First-principles data

o-hafnium(IV) oxide [No. 29], complex formed by scandium at the hafnium position and tantalum at the hafnium position, charge -1, spin 1/2, about C1 symmetry, nucleus: Hf with 7 O at 2.04 to 2.23 Å, 3.45 Å from the atom with the most spin; PBEsol on HSE06 geometries (remark: hardly checked against measurements for such a metal; the electron may be partly the host's own; the isotropic part lacks core polarization); ¹⁷⁷Hf isotropic hyperfine parameter a_iso: 20.7 MHz; dipolar ¹⁷⁷Hf hyperfine coupling constant T (A∥ = a_iso + 2T): -0.44 MHz
reaction AlH3(N(CH3)3)* → AlH3* + N(CH3)3* on Ru(0001) precovered with 3.1 Me-amd per nm², 1.59 nm² cell, Me-amd: N,N'-dimethylacetamidinate; harmonic transition-state theory on RPBE//rev-vdW-DF2 (remark: the barrier may be too high, as the path starts above the reactants' lowest state; may be too fast, as any rise to the separated fragments isn't counted); log10(reaction probability per collision from the gas) at 300 °C, site blocking by the layer ignored: -15.4
aqueous cleavage of the Si-O bond of Si(C6H5)(OH)2-OSiH3 (a cluster model of a low-k film or a silane's monolayer) by H3PO4, 3 additional explicit water molecules, 1 M etchant, associative mechanism; PBE0-D3(BJ)/SMD//B3LYP-D4 (remark: this method missed its lab check; in ωB97M-V/SMD it lies below a neighboring minimum, so is no barrier from that side); free energy of the Si–O bond-forming transition state TS1 relative to the isolated reactants at 25 °C: 54.9 kJ/mol
(110) slab in vacuum with 2 cation layers cleaved from bulk α-PbO2-type SnO2 (space group Pbcn), orientation given in the axes of a 4.7 × 5.7 × 5.2 Å cell, both faces clean; one-shot HSE06 on r²SCAN+rVV10 orbitals and geometries (remark: not checked against measurements; the k-mesh can miss a band edge); electron affinity E_vac − EC (bulk EC, avg. of both faces): 5.77 eV
Hf0.25Zr0.75O2 (Pca2₁) doped with Ge at 3.12% of the cation sublattice, zero stress, one Zr24Hf7GeO64 special quasirandom structure (SQS); r²SCAN+rVV10; mean bond length at Ge sites: 1.928 angstrom
the reaction TiCpCl3* → TiCpCl2* + Cl* on Al-terminated γ-TiAl(110) precovered with 7.3 CH3 per nm², 1.37 nm² cell; r²SCAN+rVV10//rev-vdW-DF2 (remark: the same calculation in rev-vdW-DF2 missed its lab check on clean surfaces' barriers; the surface itself rearranges; the energy of spin polarization is rev-vdW-DF2's; counts from the reactant's rearranged layer; any barrier to entering the layer is left out; the slab's lower magnetic state isn't used); transition-state energy referenced to the vapour-phase reactant: 0.26 eV
amorphous indium gallium zinc oxide with an atomic ratio of In:Ga:Zn = 1:4:1, O atom (neighbours Ga at 1.81 Å (which has 4 O), Ga at 1.85 Å (4 O), Zn at 1.99 Å (5 O)), defect-free, melt-quenched sample 1, broadened by 1 eV, energy scale aligned to the experimental peak of ZnO; LAK with a full core hole on r²SCAN geometries (remark: not checked against measurements; a learned potential made the glass); O K-edge absorption cross section at the 1st of 3 peaks: 1.02 Mb; cross section at the 2nd of 3 maxima in the O K-edge NEXAFS: 1.10 Mb; O K-edge NEXAFS cross section at the 3rd of 3 maxima: 0.51 Mb
the gas-phase protolysis Mo(NH2)3Cl + NH3 → Mo(NH2)4 + HCl; collision-limit rate theory on r²SCAN-D4//ωB97X-D3(BJ) (remark: the same calculation in ωB97M-V missed its lab check on rates; no saddle was found, and the real rate may be far lower; needs a change of spin, so may be far slower); log10 of the upper limit to the high-pressure rate constant (cm³ molecule⁻¹ s⁻¹) for the singlet pathway at 100 °C: -25.9; log10 of the upper limit to the high-pressure rate constant (cm³ molecule⁻¹ s⁻¹) for the singlet pathway at 200 °C: -22.7; log10 of the upper limit to the high-pressure rate constant (cm³ molecule⁻¹ s⁻¹) for the singlet pathway at 300 °C: -20.7; log10 of the upper limit to the high-pressure rate constant (cm³ molecule⁻¹ s⁻¹) for the singlet pathway at 400 °C: -19.2
clean AlSb (110), reaction Ga(C2H5)3(g) → Ga(C2H5)2* + C2H5* (dissociative adsorption; Ga(C2H5)2 goes to the Sb atom and C2H5 to the Al atom) at two bonded surface atoms (bare Al and bare Sb), surface supercell of 1.61 nm²; HSE06-D3(BJ)//r²SCAN+rVV10 (remark: not checked against measurements); adsorption energy prior to reaction, negative for binding: -1.46 eV; ΔE_rxn from the separated reactants to the product: -1.98 eV
alpha-diarsenic tritelluride, nickel at the arsenic position, Wyckoff letter i, multiplicity 4, bonded to 6 Te, mean bond length 2.88 Å; r²SCAN+rVV10; d_min(Ni–Te), q = +1: 2.54 angstrom; Ni off-site displacement, q = +1: 0.13 angstrom; d_min(Ni–Te), q = 0: 2.52 angstrom; Ni off-site displacement, q = 0: 0.10 angstrom
intact Si-Si bond near the interface of SiO2 atop strain-relaxed Si0.5Ge0.5(001), 0.7 Å into the Si0.5Ge0.5 from interface 2, total charge 0, reaction: Si-Si + H2 → Si-H + H-Si; r²SCAN+rVV10 (remark: one path at one site in one model; not checked against measurements); forward reaction barrier: 1.98 eV; activation energy of the reverse reaction: 1.07 eV; reaction energy: 0.91 eV
θ-Al2O3 [C2/m], Hf on Al's site next to Hf on Al's site, charge +1, spin 1/2, on the Al site with 6 O at a mean 1.93 Å and the Al site with 6 O at a mean 1.93 Å, about Cs symmetry, nucleus: Al with 6 O at 1.83 to 2.05 Å, 3.15 Å from the atom with the most spin; PBEsol on HSE06 geometries (remark: the isotropic part lacks core polarization); isotropic component of the aluminum-27 hyperfine interaction: 9.73 MHz; ²⁷Al dipolar hyperfine coupling b (A∥ = a_iso + 2b): 0.47 MHz